{"compound": "Ca4AuBi2", "space_group": "R-3m", "method": "r²SCAN+rVV10", "EFG tensor eigenvalue V_zz for Bi [×10²¹ V/m²]": 2.91, "η_Q(Bi)": 0.00, "magnitude of the Bi quadrupole coupling constant [MHz]": 29.7, "highest zero-field quadrupole resonance frequency of the Bi nuclei [MHz]": 4.95}
{"compound": "RaSrCe2O6", "space_group": "P21/m", "method": "r²SCAN", "EFG tensor eigenvalue V_zz for Ra [×10²¹ V/m²]": 10.7, "η_Q(Ra)": 0.16, "EFG tensor eigenvalue V_zz for Sr [×10²¹ V/m²]": -8.36, "η_Q(Sr)": 0.31, "magnitude of the Sr quadrupole coupling constant [MHz]": 61.7, "highest zero-field quadrupole resonance frequency of the Sr nuclei [MHz]": 10.2}
{"compound": "WAlB4", "space_group": "Immm", "method": "r²SCAN", "EFG tensor eigenvalue V_zz for W [×10²¹ V/m²]": 3.75, "η_Q(W)": 0.21, "EFG tensor eigenvalue V_zz for Al [×10²¹ V/m²]": 0.89, "η_Q(Al)": 0.30, "magnitude of the Al quadrupole coupling constant [MHz]": 3.14, "highest zero-field quadrupole resonance frequency of the Al nuclei [MHz]": 0.926}
{"compound": "Ca2NiTe4O10Cl2", "space_group": "P-1", "method": "r²SCAN+U", "EFG tensor eigenvalue V_zz for Ca [×10²¹ V/m²]": 2.85, "η_Q(Ca)": 0.74, "magnitude of the Ca quadrupole coupling constant [MHz]": 2.81, "highest zero-field quadrupole resonance frequency of the Ca nuclei [MHz]": 0.567, "EFG tensor eigenvalue V_zz for Ni [×10²¹ V/m²]": 6.58, "η_Q(Ni)": 0.73}